{"compound": "Hf4FeC3P2", "space_group": "P2_1/m", "system": "(10-1) slab", "method": "r²SCAN", "work function Φ [eV]": 4.16}
{"compound": "Zr2Nb4Mn7", "space_group": "R-3m", "system": "(01-12) slab", "method": "r²SCAN", "work function Φ [eV]": 3.96}
{"compound": "CrTc2O2F7", "space_group": "C2/c", "system": "(101) surface", "method": "r2SCAN+U", "work function Φ [eV]": 6.43}
{"compound": "Fe9Co4", "space_group": "I4/m", "system": "(121) surface", "method": "r²SCAN", "work function Φ [eV]": 4.34}